First-principles data

At the MACE-MPA-0 (machine-learned potential) level, the (110) surface of ZrSnS4 (zirconium tin sulfide) (Imma, orthorhombic) (10.3 Å film) shows a surface energy per unit area of 0.4 J/m^2.